Task: estimate the DFT (r2SCAN) result for Hf solute in NiAl (space group Pm$\bar{3}$m) (rich limits from the elemental reference phases or the onset of spontaneous vacancy formation, neglecting secondary compound phases) (remark: this method missed its lab check; this route is in doubt).
Answer: activation energy for Ni-vacancy-mediated diffusion at equilibrium under Ni-rich conditions, referenced to the most stable site 6.75 eV, Q (V_Al mechanism, equilibrium, Ni-rich, from the most stable site) 2.74 eV, Q (V_Ni mechanism, equilibrium, Al-rich, from the most stable site) 3.58 eV and activation energy for Al-vacancy-mediated diffusion at equilibrium under Al-rich conditions, referenced to the most stable site 3.80 eV